Calculated properties

Formula  System  Method  Remark  Result
α-cristobalite SiO2(101) slab with single (Q3) silanols at a coverage of 4.9 nm⁻²  Hf atom (bonded to 4 F, and to 2 O of the surface) of intact adsorbed HfF4, coverage 0.61 per nm²  HSE06 ΔSCF on r²SCAN+rVV10 geometries  not checked against measurements; less sure for a transition metal in a compound  E_B(Hf 4f7/2) − E_B(Hf 4f7/2 of Hf bonded to 4 F in gas-phase HfF4) -1.59 eV
aminated m-HfO2(001) (3.8 μ-NH2 nm⁻², 3.8 μ-OH nm⁻²)  surface Hf atom (bonded to 5 O and N, and to Cl of the adsorbate; 1.2 Å below the adsorbate-free surface's top heavy atom) beside reacted SiMe3Cl (split into C3H9Si (on N) and Cl (on Hf)), coverage 0.95 per nm²  HSE06 ΔSCF on r²SCAN+rVV10 geometries  its lab check passed, but had no case like this; the surface is metastable, as it has a lower form; other products may be lower; less sure for a transition metal in a compound  Hf 4f7/2 CLS relative to the substrate component -0.25 eV